Q: What does DFT-r2SCAN give for YFe4B4 (P42/n)?
A: The mean Bader atomic volume of yttrium is 14.0 Å3, the mean Bader atomic volume of iron is 10.5 Å3 and the mean Bader atomic volume of boron is 9.7 Å3.

Q: What does DFT-r2SCAN give for orthorhombic CoFeY2 (#38)?
A: The Y 4d partial density of states at the Fermi level per eV per Y atom is 0.64, the Fe 3d partial density of states at the Fermi level per eV per Fe atom is 0.69 and the Co 3d partial density of states at the Fermi level per eV per Co atom is 0.68.

Q: What does r2SCAN+U give for MnVO3 (Cmcm)?
A: The valence-band effective DOS at 300 K is 7.9e+20 cm^-3, the VB1–VB2 splitting in the spin channel of the VBM is 0.00 eV and the E_VBM − E_VBM(opposite spin) is 2.35 eV.

Q: What does DFT-r2SCAN give for tetragonal Al2MgPt9 (#123)?
A: The mean Bader atomic volume of magnesium is 4.9 Å3, the mean Bader atomic volume of platinum is 18.1 Å3 and the mean Bader atomic volume of aluminum is 5.1 Å3.

Task: estimate the DFT-r2SCAN result for tetragonal Al5Ni2Ti2V (#127).
Answer: largest magnetic moment from the spin density integrated over an atomic sphere 1.73 μ_B and total energy of the lowest non-AM ordering minus that of the lowest AM ordering -86 meV per magnetic atom

Task: estimate the r2SCAN+rVV10 shifted to the HSE06 gap result for monoclinic NbPb2S6Tl3 (#12).
Answer: RI (long-wavelength limit) 3.57, electronic dielectric constant 12.8, index of refraction n for 589 nm light 3.86, long-wavelength refractive-index anisotropy 0.137, birefringence Δn at 589 nm 0.282 and photon energy hν at the 1 per micron onset of direct absorption 1.36 eV

Task: estimate the r2SCAN+rVV10 shifted to the HSE06 gap result for rhombohedral ClOPaS (#160).
Answer: index of refraction at 589 nm for light polarized perpendicular to the c-axis 2.81 and RI at 589 nm (along c) 2.46

Q: What does DFT-r2SCAN give for tetragonal AmClO (#129)?
A: The Am 6d PDOS per atom integrated over occupied states is 1.2, the centroid of the occupied Am 6d PDOS (E_F = 0) is -4.37 eV, the Am 5f PDOS per atom integrated over occupied states is 6.2, the centroid of the occupied Am 5f PDOS (E_F = 0) is -0.85 eV, the O 2p PDOS per atom integrated over occupied states is 4.7 and the centroid of the occupied O 2p PDOS (E_F = 0) is -3.71 eV.

Task: estimate the r2SCAN+rVV10 result for orthorhombic AlSbSr (#62).
Answer: compression modulus 42 GPa

Q: What does DFT-r2SCAN give for Zr2AuAl2 (C2/m)?
A: The optical absorption per unit volume of a small spherical particle in water between 400 and 700 nm is 17 μm²/μm³ and the optical absorption per unit volume of a small spherical particle in water between 700 and 1350 nm is 5.7 μm²/μm³.

Task: estimate the DFT-r2SCAN result for tetragonal PdSb2Y (#129).
Answer: computed band gap including spin-orbit coupling 0.00 eV

Q: What does DFT-r2SCAN give for orthorhombic CaO3Sn (#62)?
A: The electron effective mass is 0.42 m_0.

Q: What does r2SCAN+rVV10 give for monoclinic CaNb2O7Tl2 (#12)?
A: The m_h at 7° to [100] is 0.88 m_0, the valence-band hole effective mass at an angle of 7° to the reciprocal axis c* is 1.1 m_0 and the m_h* along b is 1.2 m_0.

Q: What does r2SCAN+rVV10 give for monoclinic As6Ce2Sr3Zr (#12)?
A: The energy spacing of the two uppermost valence bands is 0.00 eV.

Task: estimate the r2SCAN+rVV10 result for monoclinic C6H4N2S2 (#14).
Answer: E_form 0.11 eV/atom

Q: What does r2SCAN+U shifted to the HSE06 gap give for Rb3BaNi2F9 (P-3m1)?
A: The index of refraction at 589 nm for light polarized perpendicular to the c-axis is 1.51 and the RI at 589 nm (along c) is 1.52.

Task: estimate the DFT-r2SCAN result for triclinic Cu8O23Sr16 (#2).
Answer: electron effective mass 20.00 m_0

Task: estimate the r2SCAN+U result for orthorhombic Cs2MnO4Si (#36).
Answer: E_form -2.44 eV/atom

Q: What does r2SCAN+rVV10 give for monoclinic C6H4Cl2N2O (#15)?
A: The energy spacing of the two uppermost valence bands is 0.00 eV.

Task: estimate the r2SCAN+rVV10 shifted to the HSE06 gap result for tetragonal Cs2FRbSe (#123).
Answer: index of refraction at 589 nm for light polarized perpendicular to the c-axis 2.01 and RI at 589 nm (along c) 1.98

Task: estimate the DFT-r2SCAN result for tetragonal Pd5Sc4Y (#123).
Answer: mean Bader atomic volume of yttrium 15.7 Å3, mean Bader atomic volume of scandium 10.9 Å3 and mean Bader atomic volume of palladium 25.2 Å3

Q: What does DFT-r2SCAN give for orthorhombic Sc3Y5 (#65)?
A: The cell volume per atom is 30.7 Å^3/atom.

Q: What does DFT-r2SCAN give for hexagonal As2AuPdSr2 (#187)?
A: The spectral position of the reflectivity minimum is 670 nm and the reflectivity at the dip is 26 %.

Task: estimate the DFT-r2SCAN result for Rb2BaZn2O4 (C2/m).
Answer: electron effective mass 0.40 m_0